Relaxed structures from a DFT study of interstitial Pt in GaAs (F-43m)

They can include metastable forms, forms that only their symmetry keeps from distorting, and reference structures, such as a clean host or a free molecule. Many lattices were held, and may come from another functional. Learned potentials proposed many of the starting structures, and made any amorphous part.

A supercell with the defect (108 As, 108 Ga and 1 Pt atoms, charge +1, net moment 1 μB), relaxed in HSE06:
217
Lattice="0 0 -17.0037 17.0042 0 0 0 -17.0043 0" pbc="T T T"
Ga 14.137 -8.564 -16.998
Ga 2.847 -8.526 -16.987
Ga 8.5 -8.509 -17.002
Ga 5.682 -5.667 -17.002
Ga 11.307 -5.673 -16.998
Pt 16.584 -3.611 -16.309
As 1.428 -15.567 -15.593
As 7.104 -15.568 -15.583
As 12.735 -15.573 -15.59
As 4.258 -12.751 -15.587
As 9.913 -12.752 -15.583
As 15.585 -12.755 -15.586
As 1.419 -9.936 -15.586
As 7.091 -9.927 -15.585
As 12.728 -9.949 -15.572
As 15.55 -7.158 -15.582
As 4.275 -7.106 -15.587
As 9.909 -7.094 -15.578
As 7.092 -4.251 -15.585
As 12.724 -4.254 -15.583
As 4.313 -1.37 -15.585
As 9.914 -1.413 -15.588
As 15.548 -1.31 -15.602
As 1.716 -4.179 -15.492
Ga 2.857 -16.979 -14.193
Ga 8.502 -17.002 -14.166
Ga -0.001 -14.169 -14.171
Ga 5.676 -14.163 -14.168
Ga 11.324 -14.163 -14.163
Ga 2.84 -11.346 -14.164
Ga 8.506 -11.335 -14.164
Ga 14.165 -11.35 -14.162
Ga 5.684 -8.521 -14.159
Ga 11.337 -8.501 -14.162
Ga 17.001 -8.542 -14.167
Ga 8.497 -5.676 -14.162
Ga 14.184 -5.652 -14.191
Ga 5.684 -2.834 -14.169
Ga 11.309 -2.838 -14.163
Ga 14.08 -16.976 -14.11
Ga 2.899 -5.778 -14.065
Ga 16.916 -2.723 -14.006
As 4.259 -15.58 -12.751
As 15.588 -15.593 -12.754
As 1.415 -12.756 -12.751
As 12.765 -7.074 -12.764
As 9.916 -15.587 -12.748
As 12.749 -12.761 -12.745
As 7.087 -12.749 -12.749
As 4.25 -9.924 -12.748
As 9.922 -9.92 -12.748
As 15.579 -9.933 -12.744
As 1.386 -7.119 -12.722
As 7.088 -7.094 -12.744
As 4.279 -4.257 -12.732
As 9.91 -4.259 -12.744
As 15.558 -4.257 -12.699
As 1.465 -1.385 -12.733
As 7.09 -1.418 -12.747
As 12.723 -1.441 -12.724
Ga 11.319 -17.001 -11.319
Ga 17.002 -16.995 -11.321
Ga 2.837 -14.167 -11.335
Ga 8.5 -14.169 -11.332
Ga 14.166 -14.175 -11.329
Ga 0 -11.343 -11.331
Ga 5.67 -11.338 -11.33
Ga 11.335 -11.337 -11.331
Ga 2.836 -8.521 -11.317
Ga 8.506 -8.509 -11.329
Ga 14.166 -8.5 -11.338
Ga 5.689 -5.677 -11.313
Ga 11.338 -5.675 -11.337
Ga 17.001 -5.67 -11.304
Ga 2.849 -2.85 -11.32
Ga 8.503 -2.836 -11.327
Ga 14.145 -2.84 -11.29
Ga 5.672 0.001 -11.335
As 1.421 -15.581 -9.916
As 7.084 -15.586 -9.918
As 12.752 -15.591 -9.915
As 4.251 -12.753 -9.917
As 9.918 -12.753 -9.917
As 15.586 -12.756 -9.919
As 1.413 -9.93 -9.909
As 7.085 -9.921 -9.916
As 12.753 -9.917 -9.92
As 4.251 -7.089 -9.915
As 9.922 -7.089 -9.919
As 15.58 -7.093 -9.908
As 1.421 -4.252 -9.908
As 7.095 -4.252 -9.907
As 12.733 -4.261 -9.896
As 4.257 -1.416 -9.918
As 9.912 -1.419 -9.907
As 15.588 -1.417 -9.913
Ga 8.497 -17.001 -8.497
Ga -0.001 -14.165 -8.503
Ga 5.669 -14.169 -8.502
Ga 11.334 -14.169 -8.501
Ga 2.836 -11.34 -8.497
Ga 8.502 -11.338 -8.5
Ga 14.167 -11.336 -8.505
Ga -0.001 -8.507 -8.497
Ga 5.669 -8.506 -8.499
Ga 11.335 -8.506 -8.5
Ga 2.839 -5.673 -8.495
Ga 8.508 -5.674 -8.499
Ga 14.165 -5.674 -8.492
Ga 0.002 -2.832 -8.496
Ga 5.674 -2.834 -8.5
Ga 11.327 -2.834 -8.489
Ga 2.838 0.001 -8.504
Ga 14.17 0.001 -8.497
As 4.252 -15.586 -7.088
As 9.919 -15.586 -7.086
As 15.586 -15.578 -7.093
As 1.418 -12.754 -7.085
As 7.085 -12.753 -7.085
As 12.751 -12.75 -7.089
As 4.251 -9.919 -7.084
As 9.918 -9.92 -7.085
As 15.586 -9.923 -7.086
As 1.415 -7.087 -7.083
As 7.086 -7.087 -7.087
As 12.75 -7.09 -7.08
As 4.256 -4.251 -7.088
As 9.915 -4.253 -7.083
As 15.586 -4.252 -7.086
As 1.42 -1.412 -7.088
As 7.084 -1.415 -7.083
As 12.753 -1.419 -7.082
Ga 0.007 -16.986 -5.684
Ga 5.669 -16.999 -5.67
Ga 11.338 -17.002 -5.672
Ga 2.839 -14.168 -5.671
Ga 8.503 -14.169 -5.67
Ga 14.169 -14.165 -5.675
Ga -0.001 -11.339 -5.675
Ga 5.669 -11.335 -5.67
Ga 11.333 -11.338 -5.671
Ga 2.837 -8.5 -5.67
Ga 8.5 -8.505 -5.67
Ga 14.165 -8.514 -5.671
Ga 5.675 -5.668 -5.673
Ga 11.327 -5.673 -5.673
Ga 17.002 -5.666 -5.672
Ga 2.847 -2.826 -5.679
Ga 8.504 -2.831 -5.673
Ga 14.175 -2.834 -5.669
As 1.422 -15.581 -4.257
As 7.086 -15.584 -4.255
As 12.752 -15.579 -4.26
As 4.253 -12.751 -4.255
As 9.917 -12.752 -4.253
As 15.586 -12.75 -4.26
As 1.422 -9.926 -4.26
As 7.083 -9.918 -4.252
As 4.255 -7.083 -4.255
As 9.915 -7.088 -4.251
As 15.59 -7.094 -4.252
As 7.096 -4.252 -4.262
As 12.743 -4.251 -4.257
As 1.424 -4.244 -4.271
As 4.254 -1.412 -4.254
As 9.919 -1.413 -4.259
As 15.59 -1.393 -4.275
As 12.75 -9.924 -4.25
Ga 14.181 -16.985 -2.851
Ga 14.078 -5.759 -2.866
Ga 2.851 -5.641 -2.855
Ga 0.017 -2.805 -2.881
Ga 5.693 -2.823 -2.856
Ga 2.837 -16.998 -2.839
Ga 8.507 -16.998 -2.843
Ga 0.006 -14.158 -2.849
Ga 5.67 -14.168 -2.841
Ga 11.336 -14.167 -2.839
Ga 2.839 -11.337 -2.837
Ga 8.495 -11.34 -2.838
Ga 14.168 -11.345 -2.839
Ga 5.67 -8.5 -2.835
Ga 11.315 -8.523 -2.84
Ga 17.002 -8.526 -2.846
Ga 8.501 -5.67 -2.836
Ga 11.327 -2.833 -2.84
As 1.464 -7.112 -1.451
As 15.511 -4.21 -1.548
As 4.257 -15.582 -1.423
As 9.912 -15.575 -1.424
As 15.59 -15.567 -1.434
As 1.421 -12.752 -1.422
As 7.082 -12.753 -1.42
As 12.751 -12.755 -1.417
As 4.257 -9.922 -1.419
As 9.908 -9.932 -1.415
As 15.586 -9.932 -1.419
As 7.088 -7.088 -1.416
As 12.718 -7.123 -1.387
As 4.291 -4.25 -1.442
As 9.915 -4.249 -1.42
As 1.425 -1.415 -1.417
As 7.097 -1.409 -1.425
As 12.73 -1.377 -1.444
Ga 16.884 -5.87 -0.143
Ga 0.019 -16.961 -0.022
Ga 5.707 -16.969 -0.013
Ga 11.317 -16.989 0
Ga 2.849 -14.159 -0.008
Ga 8.505 -14.159 -0.003
Ga 14.172 -14.168 -0.001
Ga 11.324 -11.351 -0.001
Ga 0.001 -11.347 -0.003
Ga 5.673 -11.338 0
Ga 2.949 -2.766 -0.042
Ga 8.502 -2.83 -0.003
Ga 14.07 -2.818 -0.018
